Crystal, Space group, System, Theory, Calculated minimum direct band gap [eV]
cubic SrZrO3, Pm-3m, at 3 GPa, GW (G0W0 from PBE), 5.288
Mo4S7Se, Pm, "+2.25% uniaxial strain along [010], other dimensions held", HSE06@PBE, 1.857